RPBE gives L12 Rh3Ti (remark: not checked against measurements) an electron-phonon coupling constant λ of 0.426, a transport electron-phonon coupling constant λ_tr of 0.435 and a logarithmic average phonon energy ω_log of 19.2 meV. DFT-r2SCAN predicts that Be2Nb3 (space group P4/mbm, tetragonal) (remark: not checked against measurements) has an electron-phonon coupling constant λ of 0.738, a transport electron-phonon coupling constant λ_tr (along a) of 0.734, a transport electron-phonon coupling constant λ_tr (along c) of 0.760 and a logarithmic average phonon energy ω_log of 19.2 meV. RPBE gives NiAs-type rhodium monotelluride (remark: not checked against measurements) an electron-phonon coupling constant λ of 0.660, a transport electron-phonon coupling constant λ_tr (along a) of 0.650, a transport electron-phonon coupling constant λ_tr (along c) of 0.906 and a logarithmic average phonon energy ω_log of 10.3 meV. RPBE predicts that cubic Laves phase Al2Lu (space group Fd-3m) (remark: not checked against measurements) has an electron-phonon coupling constant λ of 0.365, a transport electron-phonon coupling constant λ_tr of 0.379 and a logarithmic average phonon energy ω_log of 18.5 meV.